Simulation summary

CaFe2Al2C (P4/mmm)
functional: DFT-HSE06
calculated bandgap energy: 0.00 eV

Cs2RbRuF6 (No. 225)
functional: DFT-r2SCAN
nearest-neighbour bond length d(Ru–F): 2.00 Å
nearest-neighbour bond length d(Rb–F): 2.64 Å
nearest-neighbour bond length d(Cs–F): 3.30 Å

Ag7Zn5In (No. 44)
functional: DFT-r2SCAN
occupation n_5p per In atom: 2.8
occupied In 5p band center relative to the Fermi level: -2.87 eV

MnNiPdGa (No. 216)
functional: DFT-r2SCAN
occupation n_3d per Mn atom: 5.5
occupied Mn 3d band center relative to the Fermi level: -3.11 eV
occupation n_3d per Ni atom: 8.9
occupied Ni 3d band center relative to the Fermi level: -1.97 eV
occupation n_4d per Pd atom: 9.3
occupied Pd 4d band center relative to the Fermi level: -3.98 eV